1. tetragonal (P42/nmc) ZrO₂:Mg with Mg at a cation-site fraction of 3.12% and compensating V_O at an O-site fraction of 1.56%, clamped to the polar phase's (001) plane at -2% biaxial strain, in its own lowest orientation, one quasi-random Zr31MgO63 cell: PBEsol (remark: the same calculation in r2SCAN+rVV10 missed its lab check) ΔE relative to the polar Pca2_1 film 4.7 meV per formula unit
2. polar orthorhombic (Pca21) Hf0.5Zr0.5O2, clamped to the polar phase's (001) plane at -1% biaxial strain, in its own lowest orientation, one quasi-random Hf16Zr16O64 cell: r2SCAN (remark: not checked against measurements) ΔE relative to the polar Pca2_1 film 0.0 meV per formula unit
3. HfO₂ (Pbcn, SG 60), clamped to the polar phase's (001) plane at +1% biaxial strain, in its own lowest orientation: HSE06 on r2SCAN+rVV10 geometries (remark: not checked against measurements) ΔE relative to the polar Pca2_1 film 28.4 meV per formula unit
4. barium-doped HfO₂ in the polar Pca2_1 phase, Ba on 3.12% of cation sites with compensating V_O on 1.56% of O sites, clamped to the polar phase's (001) plane at +1% biaxial strain, in its own lowest orientation, one quasi-random Hf31BaO63 cell: PBEsol (remark: not checked against measurements) ΔE relative to the polar Pca2_1 film -5.5 meV per formula unit
5. tetragonal (P42/nmc) HfO2 with uncompensated vacancies on 1.56% of the O sites, clamped to the polar phase's (111) plane at +2% biaxial strain, in its own lowest orientation, Hf32O63 cell: LDA (remark: the same calculation in r2SCAN+rVV10 missed its lab check; the tetragonal cell is distorted, and is tetragonal only on average) ΔE relative to the polar Pca2_1 film 44.1 meV per formula unit
6. monoclinic (P21/c) ZrO2 with Ge on 6.25% of the cation sites, clamped to the polar phase's (001) plane at +2% biaxial strain, in its own lowest orientation, one quasi-random Zr30Ge2O64 cell: HSE06 on r2SCAN+rVV10 geometries (remark: not checked against measurements) ΔE relative to the polar Pca2_1 film -81.6 meV per formula unit
7. antipolar orthorhombic (Pbca) Hf₀.₅Zr₀.₅O₂ doped with 6.25 cat.% Ge, clamped to the polar phase's (111) plane at +2% biaxial strain, in its own lowest orientation, one quasi-random Hf15Zr15Ge2O64 cell: r2SCAN (remark: not checked against measurements) ΔE relative to the polar Pca2_1 film 47.5 meV per formula unit
8. O-deficient, Ca-doped monoclinic HfO₂ (P21/c), 3.12% of cation sites holding Ca and 1.56% of O sites empty for charge neutrality, clamped to the polar phase's (001) plane at -2% biaxial strain, in its own lowest orientation, one quasi-random Hf31CaO63 cell: HSE06 on r2SCAN+rVV10 geometries (remark: not checked against measurements) ΔE relative to the polar Pca2_1 film -47.1 meV per formula unit
9. Ti-doped polar orthorhombic ZrO₂ (Pca2₁) with Ti on 6.25% of cation sites, clamped to the polar phase's (111) plane at -2% biaxial strain, in its own lowest orientation, one quasi-random Zr30Ti2O64 cell: HSE06 on r2SCAN+rVV10 geometries (remark: not checked against measurements) ΔE relative to the polar Pca2_1 film -0.4 meV per formula unit
10. non-polar orthorhombic (Pbcn) HfO2 with Mg on 3.12% of the cation sites and compensating vacancies on 1.56% of the O sites, clamped to the polar phase's (001) plane at -2% biaxial strain, in its own lowest orientation, one quasi-random Hf31MgO63 cell: r2SCAN (remark: not checked against measurements) ΔE relative to the polar Pca2_1 film 3.0 meV per formula unit
11. scandium-doped Hf₀.₅Zr₀.₅O₂ in the polar Pca2_1 phase, Sc on 6.25% of cation sites with compensating V_O on 1.56% of O sites, clamped to the polar phase's (111) plane at -2% biaxial strain, in its own lowest orientation, one quasi-random Hf15Zr15Sc2O63 cell: r2SCAN+rVV10 (remark: not checked against measurements) ΔE relative to the polar Pca2_1 film -1.0 meV per formula unit
12. gallium-doped Hf₀.₅Zr₀.₅O₂ in the polar Pca2_1 phase, Ga on 6.25% of cation sites with compensating V_O on 1.56% of O sites, clamped to the polar phase's (111) plane at 0% biaxial strain, in its own lowest orientation, one quasi-random Hf15Zr15Ga2O63 cell: HSE06 on r2SCAN+rVV10 geometries (remark: not checked against measurements) ΔE relative to the polar Pca2_1 film 0.0 meV per formula unit
13. polar orthorhombic (Pca21) Hf0.5Zr0.5O2 with Ce on 6.25% of the cation sites, clamped to the polar phase's (111) plane at +1% biaxial strain, in its own lowest orientation, one quasi-random Hf15Zr15Ce2O64 cell: LDA (remark: not checked against measurements) ΔE relative to the polar Pca2_1 film 0.0 meV per formula unit
14. Hf₀.₅Zr₀.₅O₂ + 6.25 at.% La (cation basis), orthorhombic Pbca, antipolar, with 1.56% of O sites empty to balance the dopant charge, clamped to the polar phase's (111) plane at -2% biaxial strain, in its own lowest orientation, one quasi-random Hf15Zr15La2O63 cell: LDA (remark: not checked against measurements) ΔE relative to the polar Pca2_1 film -6.2 meV per formula unit
15. monoclinic (P21/c) ZrO2, clamped to the polar phase's (001) plane at -1% biaxial strain, in its own lowest orientation: r2SCAN+rVV10 (remark: not checked against measurements) ΔE relative to the polar Pca2_1 film -27.6 meV per formula unit
16. tetragonal (P42/nmc) Hf0.5Zr0.5O2 with Gd on 6.25% of the cation sites and compensating vacancies on 1.56% of the O sites, clamped to the polar phase's (111) plane at -1% biaxial strain, in its own lowest orientation, one quasi-random Hf15Zr15Gd2O63 cell: r2SCAN+rVV10 (remark: this method missed its lab check) ΔE relative to the polar Pca2_1 film 10.8 meV per formula unit
17. tetragonal (P42/nmc) ZrO₂:Sc with Sc at a cation-site fraction of 6.25% and compensating V_O at an O-site fraction of 1.56%, clamped to the polar phase's (001) plane at -3% biaxial strain, in its own lowest orientation, one quasi-random Zr30Sc2O63 cell: PBEsol (remark: the same calculation in r2SCAN+rVV10 missed its lab check) ΔE relative to the polar Pca2_1 film -26.4 meV per formula unit
18. tetragonal (P42/nmc) HfO₂:Al with Al at a cation-site fraction of 6.25% and compensating V_O at an O-site fraction of 1.56%, clamped to the polar phase's (001) plane at -1% biaxial strain, in its own lowest orientation, one quasi-random Hf30Al2O63 cell: PBEsol (remark: the same calculation in r2SCAN+rVV10 missed its lab check; the tetragonal cell is distorted, and is tetragonal only on average) ΔE relative to the polar Pca2_1 film 26.5 meV per formula unit
19. tetragonal (P42/nmc) Hf₀.₅Zr₀.₅O₂:Ca with Ca at a cation-site fraction of 3.12% and compensating V_O at an O-site fraction of 1.56%, clamped to the polar phase's (111) plane at -2% biaxial strain, in its own lowest orientation, one quasi-random Zr16Hf15CaO63 cell: HSE06 on r2SCAN+rVV10 geometries (remark: the same calculation in r2SCAN+rVV10 missed its lab check; the tetragonal cell is distorted, and is tetragonal only on average) ΔE relative to the polar Pca2_1 film 11.0 meV per formula unit
20. tetragonal (P42/nmc) ZrO₂:Sr with Sr at a cation-site fraction of 3.12% and compensating V_O at an O-site fraction of 1.56%, clamped to the polar phase's (001) plane at -2% biaxial strain, in its own lowest orientation, one quasi-random Zr31SrO63 cell: HSE06 on r2SCAN+rVV10 geometries (remark: the same calculation in r2SCAN+rVV10 missed its lab check) ΔE relative to the polar Pca2_1 film 18.6 meV per formula unit
21. polar orthorhombic (Pca21) ZrO2 with Y on 6.25% of the cation sites and compensating vacancies on 1.56% of the O sites, clamped to the polar phase's (001) plane at +2% biaxial strain, in its own lowest orientation, one quasi-random Zr30Y2O63 cell: HSE06 on r2SCAN+rVV10 geometries (remark: not checked against measurements) ΔE relative to the polar Pca2_1 film -14.7 meV per formula unit
22. ZrO₂ + 6.25 at.% Gd (cation basis), orthorhombic Pbca, antipolar, with 1.56% of O sites empty to balance the dopant charge, clamped to the polar phase's (001) plane at -2% biaxial strain, in its own lowest orientation, one quasi-random Zr30Gd2O63 cell: r2SCAN (remark: not checked against measurements) ΔE relative to the polar Pca2_1 film -34.1 meV per formula unit
23. ZrO₂ + 3.12 at.% Ba (cation basis), orthorhombic Pbca, antipolar, with 1.56% of O sites empty to balance the dopant charge, clamped to the polar phase's (001) plane at +1% biaxial strain, in its own lowest orientation, one quasi-random Zr31BaO63 cell: PBEsol (remark: not checked against measurements) ΔE relative to the polar Pca2_1 film -16.0 meV per formula unit
24. HfO₂ with the monoclinic P21/c structure and 6.25% cationic substitution by Ce, clamped to the polar phase's (111) plane at +1% biaxial strain, in its own lowest orientation, one quasi-random Hf30Ce2O64 cell: PBEsol (remark: not checked against measurements; the monoclinic phase is strongly distorted) ΔE relative to the polar Pca2_1 film 43.6 meV per formula unit
25. antipolar orthorhombic (Pbca) Hf₀.₅Zr₀.₅O₂ doped with 6.25 cat.% Ti, clamped to the polar phase's (001) plane at +2% biaxial strain, in its own lowest orientation, one quasi-random Hf15Zr15Ti2O64 cell: HSE06 on r2SCAN+rVV10 geometries (remark: not checked against measurements) ΔE relative to the polar Pca2_1 film 3.0 meV per formula unit
26. tetragonal (P42/nmc) Hf₀.₅Zr₀.₅O₂:Y with Y at a cation-site fraction of 6.25% and compensating V_O at an O-site fraction of 1.56%, clamped to the polar phase's (111) plane at 0% biaxial strain, in its own lowest orientation, one quasi-random Hf15Zr15Y2O63 cell: LDA (remark: the same calculation in r2SCAN+rVV10 missed its lab check) ΔE relative to the polar Pca2_1 film 5.2 meV per formula unit
27. tetragonal (P42/nmc) Hf₀.₅Zr₀.₅O₂:Al with Al at a cation-site fraction of 6.25% and compensating V_O at an O-site fraction of 1.56%, clamped to the polar phase's (111) plane at 0% biaxial strain, in its own lowest orientation, one quasi-random Hf15Zr15Al2O63 cell: HSE06 on r2SCAN+rVV10 geometries (remark: the same calculation in r2SCAN+rVV10 missed its lab check; the tetragonal cell is distorted, and is tetragonal only on average) ΔE relative to the polar Pca2_1 film 16.1 meV per formula unit
28. antipolar orthorhombic (Pbca) ZrO2 with Ca on 3.12% of the cation sites and compensating vacancies on 1.56% of the O sites, clamped to the polar phase's (111) plane at -1% biaxial strain, in its own lowest orientation, one quasi-random Zr31CaO63 cell: LDA (remark: not checked against measurements) ΔE relative to the polar Pca2_1 film -14.1 meV per formula unit
29. antipolar orthorhombic (Pbca) ZrO2 with Ce on 6.25% of the cation sites, clamped to the polar phase's (001) plane at -3% biaxial strain, in its own lowest orientation, one quasi-random Zr30Ce2O64 cell: PBEsol (remark: not checked against measurements) ΔE relative to the polar Pca2_1 film -76.6 meV per formula unit
30. HfO₂ with the monoclinic P21/c structure and 6.25% cationic substitution by Si, clamped to the polar phase's (111) plane at -2% biaxial strain, in its own lowest orientation, one quasi-random Hf30Si2O64 cell: HSE06 on r2SCAN+rVV10 geometries (remark: not checked against measurements; the monoclinic phase is strongly distorted) ΔE relative to the polar Pca2_1 film -63.5 meV per formula unit
31. polar orthorhombic (Pca21) HfO2 with Sr on 3.12% of the cation sites and compensating vacancies on 1.56% of the O sites, clamped to the polar phase's (001) plane at -1% biaxial strain, in its own lowest orientation, one quasi-random Hf31SrO63 cell: LDA (remark: not checked against measurements) ΔE relative to the polar Pca2_1 film 0.0 meV per formula unit